formula & symmetry & theory & result \\
\hline
Ba₄Ga₃Si & Pmm2 & r2SCAN & volume per atom 35 Å³ per atom \\
Zn2Si2AsP3 & C2 & G0W0 from r²SCAN (with r²SCAN's spin-orbit coupling added) & calculated direct QP gap (G₀W₀+SOC) 2.03 eV; calculated minimum direct gap minus fundamental gap from G0W0 with spin-orbit coupling 0.00 eV \\
Ca2RuO4 & P21/c & r2SCAN & bulk modulus 139 GPa \\
CN₂O₂Ti₅ & C2/m & r2SCAN & volume per atom 10 Å³ per atom \\